crystal	system	theory	remark	result
ZnEt2 adsorbed on hydroxylated monoclinic HfO2(-111), with 2.3 terminal OH and 2.3 bridging OH per nm²	coverage 0.76 per nm², intact	rev-vdW-DF2//r2SCAN+rVV10	not checked against measurements	adsorption energy, negative when adsorption is favourable -1.03 eV
HN(CH3)2 adsorbed on Mo(111)	-	RPBE//rev-vdW-DF2	the same calculation in rev-vdW-DF2 missed its lab check	surface binding energy of the adsorbate, Eb (negative if bound) -0.62 eV; formation energy referenced to gas-phase CH4, NH3 and H2 1.58 eV